Calculated properties

[r2SCAN] low-density amorphous InGaZnO4 (5.53 g/cm³), In atom (neighbours O at 2.05, 2.06, 2.19, 2.26, 2.30 and 2.52 Å; nearest metal In at 3.10 Å; 4.59 Å from the defect) at an O vacancy (charge +1; the missing O was bonded to 2 In and 1 Ga; nearest metals In at 1.9 Å, In at 2.2 Å, Ga at 2.9 Å, Ga at 3.2 Å and Zn at 3.2 Å) (remark: not checked against measurements; a learned potential made the glass; this method's Ga and In couplings were 30 to 70% too small in two measured radicals; the isotropic part lacks core polarization; this form is never the stable one in HSE06): isotropic hyperfine interaction with the indium-115 nucleus = 33.1 MHz, ¹¹⁵In hyperfine coupling tensor principal component (smallest in magnitude) = 32.6 MHz, principal hyperfine parameter Aii of ¹¹⁵In (second largest in magnitude) = 33.0 MHz, ¹¹⁵In hyperfine interaction along the principal axis of strongest coupling = 33.7 MHz
[LAK on r2SCAN geometries] amorphous mixed oxide of indium, gallium and zinc in the atomic proportions 1:1:2, In atom (neighbours O at 2.13, 2.13, 2.20, 2.21, 2.21 and 2.38 Å; nearest metal Zn at 2.94 Å; 4.74 Å from the defect) at an O vacancy (charge +1; the missing O was bonded to 1 Ga and 2 Zn; nearest metals Ga at 1.8 Å, Zn at 2.0 Å, Zn at 2.4 Å, Zn at 3.5 Å and Zn at 3.7 Å) (remark: not checked against measurements; a learned potential made the glass; the isotropic part lacks core polarization; this form is never the stable one in HSE06): isotropic hyperfine interaction with the indium-115 nucleus = 74.5 MHz, ¹¹⁵In hyperfine coupling tensor principal component (smallest in magnitude) = 70.3 MHz, principal hyperfine parameter Aii of ¹¹⁵In (second largest in magnitude) = 70.8 MHz, ¹¹⁵In hyperfine interaction along the principal axis of strongest coupling = 82.2 MHz